Simulation summary

With HSE06+D3, we obtain for CO2 (Pbcn) an energy relative to the P42/mnm structure of 4.30 meV/atom.